First-principles data

Compound & Theory & Remark & Result \\
\hline
amorphous Si oxynitride with 67% N & r²SCAN+rVV10 & a learned potential made the glass; this method failed its lab check; its conductivities tend to be low & thermal conductivity at 100 K from Allen-Feldman theory 0.461 W/mK; thermal conductivity at 150 K from Allen-Feldman theory 0.738 W/mK; thermal conductivity at 200 K from Allen-Feldman theory 0.953 W/mK; thermal conductivity at 250 K from Allen-Feldman theory 1.12 W/mK; thermal conductivity at 400 K from Allen-Feldman theory 1.41 W/mK; thermal conductivity at 500 K from Allen-Feldman theory 1.51 W/mK \\
amorphous Si$_{0.7}$Ba$_{0.2}$La$_{0.1}$O$_{1.361}$N$_{0.259}$ & r²SCAN+rVV10 & a learned potential made the glass & ε$_∞$ 2.95; ε(0) 9.88 \\
amorphous 63SiO$_2$-19ZnO-18TiO$_2$ (mol%) & r²SCAN+rVV10 & a learned potential made the glass & ε$_∞$ 2.70; ε(0) 6.25 \\
amorphous 49.5Al$_2$O$_3$-37.4B$_2$O$_3$-13.1SiO$_2$ (mol%) & r²SCAN+rVV10 & a learned potential made the glass & mass density (ρ) 2.553 g cm⁻³; Young's modulus of elasticity 92.926 GPa; avg. CN of cations 3.936; avg. bond length 1.657 Å; formation energy per atom (E$_{form}$) -2.896 eV/atom \\